Computed values

| Crystal | Space group | Method | Remark | Result |
|---|---|---|---|---|
| C8H6BrN | P-1 | r2SCAN+rVV10 shifted to the HSE06 gap | - | refractive index at long wavelengths 1.82; electronic permittivity 3.31; refractive index at 589 nm 1.88; birefringence at long wavelengths 0.508; birefringence at 589 nm 0.577; Abbe number 20 |
| YNi6As4 | P-6m2 | r2SCAN | - | plasma frequency 3.37 eV; rms Fermi velocity 3.76 ×10⁵ m/s; resistivity times mean free path 17.3 ×10⁻¹⁶ Ω m²; lowest plasma frequency 2.96 eV; highest plasma frequency 4.06 eV; resistivity times mean free path along best axis 12.3 ×10⁻¹⁶ Ω m² |
| LaCr3Ti4O12 | Im-3 | r2SCAN+U | - | absorption of a small sphere in water (400 to 700 nm) 5.7 μm²/μm³; absorption of a small sphere in water (700 to 1350 nm) 2.4 μm²/μm³ |
| Rb4Tb3BiS8 | R-3m | r2SCAN+rVV10 | 4f levels left out | energy above hull 1 meV/atom; density 4.85 g/cm³; formation energy with spin-orbit coupling -1.847 eV/atom |
| Nd(NO3)3·6H2O | P-1 | r2SCAN+rVV10 | - | nearest neighbours (H–O) 0.97 Å; nearest neighbours (N–O) 1.22 Å; nearest neighbours (Nd–O) 2.40 Å |
| KLiRuBr6 | P312 | r2SCAN+rVV10 | - | energy above hull 51 meV/atom; cohesive energy 3.01 eV/atom; density 3.81 g/cm³ |
| C11H21NO4 | P21 | r2SCAN+rVV10 shifted to the HSE06 gap | - | onset of direct absorption at 1 per μm 6.71 eV; calculated onset above band gap 0.04 eV; onset of direct absorption at 10 per μm 6.86 eV; direct absorption at 589 nm 0.00 per μm; efficiency of an ideal solar cell 0.5 μm thick by direct absorption 0.0 % |
| Sr3AsN | P21/m | r2SCAN+rVV10 | - | electron density of states mass 0.26 m_e; effective density of conduction states at 300 K 3.4e+18 per cm³; distance to the next conduction band 0.98 eV; hole mass 1.5 m_e; hole density of states mass 4.0 m_e; effective density of valence states at 300 K 2e+20 per cm³ |
| NbMo5 | Cmmm | r2SCAN | - | colour CIELAB (L*) 82; colour CIELAB (a*) 0.00; colour CIELAB (b*) 0.00; colour CIELAB (C*) 1 |
| AlW2MoO8 | P2/c | r2SCAN+U | - | calculated least direct gap 1.85 eV; calculated band gap with spin-orbit coupling 1.78 eV |
| SrPd2Ag | R-3m | r2SCAN | - | elastic constant (C11) 139 GPa; elastic constant (C12) 70.1 GPa; elastic constant (C13) 59.7 GPa; elastic constant (C33) 155 GPa; elastic constant (C44) 28.8 GPa; elastic constant (C14) 7.0 GPa |
| Cs2RhU3O12 | R-3m | HSE06 | - | sizes of the largest moments within atomic spheres (Rh) 0.57 μB |
| C11H9Cl2N3O5 | P-1 | r2SCAN + spin-orbit coupling | - | valence spin splitting 0.00 meV; valence spin splitting coefficient α 0.00 eV Å; conduction spin splitting 0.00 meV; conduction spin splitting coefficient α 0.00 eV Å |
| La2AgCuO2Se2 | P-4m2 | r2SCAN | - | hole mass (in the ab plane) 0.63 m_e; hole mass (along c) 2.2 m_e |
| NdVO3 | P-1 | r2SCAN+U | - | distance to the next valence band of its spin 0.00 eV |
| Ba2SbO2SI | P2_1/m | r2SCAN+rVV10 shifted to the HSE06 gap | - | onset of direct absorption at 1 per μm 3.89 eV; calculated onset above band gap 0.40 eV; onset of direct absorption at 10 per μm 4.35 eV; direct absorption at 589 nm 0.00 per μm; efficiency of an ideal solar cell 0.5 μm thick by direct absorption 0.2 % |
| BiRhO3 | C2/m | r2SCAN | - | mean Bader basin volume (Bi) 18.7 Å³; mean Bader basin volume (Rh) 12.1 Å³; mean Bader basin volume (O) 11.7 Å³ |
| AgInMo2O8 | C2 | r2SCAN | - | states at the Fermi level 0.12 per eV per atom |
| Ba2MnZrSe5 | Cmc2_1 | r2SCAN+rVV10 | - | elastic constant (C44) 19.1 GPa; elastic constant (C55) 31.3 GPa; elastic constant (C66) 27.9 GPa |
| HfCo12B6 | R-3m | r2SCAN | - | formation energy -0.18 eV/atom |
| VCr2Ni9 | P4/mmm | r2SCAN | - | resistivity times mean free path along worst axis 31.5 ×10⁻¹⁶ Ω m²; spin polarisation of current 40 % |
| PrCoSi | P4/nmm | r2SCAN | - | volume 19.5 Å³/atom |
| LaZr2Rh2 | I4/mmm | r2SCAN | - | electrons per atom (filled shells, Rh 4d) 8.3; band centre from the Fermi level (filled shells, Rh 4d) -2.89 eV |
| Ac2Ir5B4 | Fmmm | r2SCAN | - | colour CIELAB (L*) 77; colour CIELAB (a*) -2; colour CIELAB (b*) 8; colour CIELAB (C*) 8 |